[PBE] YBaCuFeO5 (P4mm), N substituting for O (5-fold site), 20% N: electronic density of states near the Fermi level (within about 0.4 eV) = 0.264 states/eV per atom, electron spin polarization in an energy window around EF = 21.10 %, net spin magnetization integrated over the cell = 3.428 μ_B, maximum spin magnetic moment on a single atom = 2.796 μ_B
[vdW-DF-C09] Pt5InPb (P4/mmm): electronic density of states near the Fermi level (within about 0.4 eV) = 0.496 states/eV per atom
[PBEsol] PdAu (R-3m), under +0.75% of biaxial strain in the (0001) plane ({111} on the underlying cubic axes) (remark: doubtful: the average over energy may be far from the value at the Fermi level itself, and can even change the other way): electronic density of states near the Fermi level (within about 0.4 eV) = 0.665 states/eV per atom
[PBE] WC-type TaC: electronic density of states near the Fermi level (within about 0.4 eV) = 0.741 states/eV per atom
[PBEsol] Mo2RuCo (P4/mmm): electronic density of states near the Fermi level (within about 0.4 eV) = 0.922 states/eV per atom
[PBEsol] Ti (Fm-3m), neutral single vacancy (Va_Ti), 27-atom cell: electronic density of states near the Fermi level (within about 0.4 eV) = 1.578 states/eV per atom
[PBEsol] Ti2CN (R-3m), S atom occupying a N lattice site (S_N), 1 in 7: electronic density of states near the Fermi level (within about 0.4 eV) = 0.333 states/eV per atom
[WC] ordered In0.5Ga0.5As0.5Sb0.5 (R3m), Be atom occupying a Ga lattice site (Be_Ga), 1 in 7: electronic density of states near the Fermi level (within about 0.4 eV) = 0.131 states/eV per atom
[PBE] FePd (R-3m), Ni substituting for Pd, 1 in 16: electronic density of states near the Fermi level (within about 0.4 eV) = 0.980 states/eV per atom, electron spin polarization in an energy window around EF = -64.82 %, net spin magnetization integrated over the cell = 50.85 μ_B, maximum spin magnetic moment on a single atom = 2.915 μ_B
[LDA] BaCu3O4 (Cmmm), neutral Cu vacancy (site 1 of 2), 32-atom cell: electronic density of states near the Fermi level (within about 0.4 eV) = 0.344 states/eV per atom
[PBEsol] RuNiAl2 (P4/mmm), Ir atom occupying a Ru lattice site (Ir_Ru), 1 in 8: electronic density of states near the Fermi level (within about 0.4 eV) = 0.344 states/eV per atom
[r²SCAN] Sn6Ge3Si5 (P1), neutral Sn on the Si site (Sn_Si) (next to 2 Si and 2 Sn), 28-atom cell: electronic density of states near the Fermi level (within about 0.4 eV) = 0.074 states/eV per atom